First-principles data

Calculations on orthorhombic PbZrF6 [Pmma] with r2SCAN+rVV10 yield a density ρ of 6.80 g/cm3, a decomposition energy (negative if stable) of 71 meV atom⁻¹ and an energy of cohesion of 5.29 eV atom⁻¹. In the lab, PbZrF6 (Cmme) shows a density of 5.9 g/cm³.